Simulation summary

We ran r²SCAN on MoPI (space group P6₃mc) and found that its density of states within about 0.2 eV of the Fermi energy is 0.301 states/eV per atom.
When the (112̄0) face of CuInPI (space group R3m) (slab thickness = 18.6 Å) is calculated with GGA-PBEsol, the electron affinity is 3.87 eV.
We ran GGA-PBE on hexagonal GaN and found that its E_f is -0.46 eV per atom. Measurements on it find a formation enthalpy of -160 kJ/mol.
When the (112̄0) face of Si₂CGe (space group R3m) (slab thickness = 5.1 Å) is calculated with PBE+D3(BJ), the work function is 4.85 eV.
When Se incorporated on the N sublattice (SeN) (site 4 of 6) in InAl₂N₃ (space group P3m1) (sublattice concentration 1/18) is calculated with DFT-LDA (remark: doubtful), the total spin magnetic moment of the cell is 0.000 μB and the maximum atom-resolved spin moment is 0.000 μB.
When MgGe₂O₅ (space group P1̄) is calculated with revPBE+D3(BJ) (remark: doubtful: it includes the strain energy of another functional's geometry), the E_f is -1.94 eV per atom.
We ran HSEsol on Cd incorporated on the In sublattice (CdIn) in InGaAlAs₃ (space group Pmm2) (sublattice concentration 1/4) and found that its theoretical widest gap in the density of states around EF is 0.858 eV and its theoretical highest occupied to lowest unoccupied eigenvalue gap is 0.000 eV.
We ran PBE+D3(BJ) on Ta substituting for Mo in Nb2WMoS8 (space group Pmm2) (1 in 4) and found that its substitutional energy is -0.55 eV.
When the (100) surface of ZrGa3 (space group I4/mmm) (7.8 Å film) is calculated with PET-OMat-S (machine-learned potential), the γ_surf is 1.39 J m⁻².
When ordered InSb₀.₇₅As₀.₂₅ (space group P4̄3m) is calculated with PET-OMAD-S (machine-learned potential), the highest Gamma-point phonon wavenumber of the calculated cell is 193.0 cm-1 and the formation energy referenced to the F4̄3m phases of InSb and InAs is 11.65 meV/atom.
When ordered Cs₀.₇₅K₀.₂₅NaSe (space group P4̄3m) is calculated with r²SCAN, the ρ is 3.051 g cm⁻³, the mean nearest-neighbour distance is 3.295 Å, the unit cell dimension a is 7.721 Å, the mean separation ⟨d⟩ between potassium and its 4 closest neighbors is 3.193 Å and the mean separation ⟨d⟩ between cesium and its 4 closest neighbors is 3.396 Å.
We ran MACE-MPA-0 (machine-learned potential) on Ti2SiGe (space group Pmn21) and found that its VRH shear modulus G is 77.05 GPa, its Young's modulus (Voigt–Reuss–Hill average) is 196.6 GPa, its Poisson's ratio νH in the Hill approximation is 0.276, its longitudinal sound velocity vl (polycrystalline) is 6.852 km/s, its transverse sound velocity vt of the polycrystalline aggregate is 3.811 km/s and its elastic Debye temperature θD is 508.2 K.
When the (110) surface of Ni2ZnGa (space group P4/mmm) (6.1 Å film) is calculated with r²SCAN, the density of states within about 0.2 eV of the Fermi energy is 0.500 states/eV per atom.
When the (001) face of rock-salt TiN (space group Fm3̄m) (slab thickness = 8.4 Å) is calculated with PET-MAD-S 1.6 (machine-learned potential), the γ_surf is 1.30 J m⁻².
When a neutral Mo-on-Se antisite defect (MoSe) (site 3 of 7) in ordered W₀.₇₅Mo₀.₂₅Se₁.₇₅Te₀.₂₅ (space group Cm) (24-atom host supercell, chemical potentials taken from the elemental phases) is calculated with PET-OMat-S (machine-learned potential) (remark: doubtful: it includes the strain energy of another functional's geometry), the energy of formation is 4.79 eV.
We ran GGA-PBEsol on Hf₃Si₃N₈ (space group Imm2) and found that its mean atomic volume is 11.1 Å3/atom.